Calculated properties

Crystal  System  Theory  Remark  E_ads (negative for stable adsorption) [eV]
SiHMe3 adsorbed on α-quartz SiO2(0001) with 9.7 geminal silanols per nm²  adsorbed as the whole molecule, 0.70 per square nanometre  RPBE-D3//r²SCAN+rVV10  the same calculation in r2SCAN+rVV10 missed its lab check  -0.35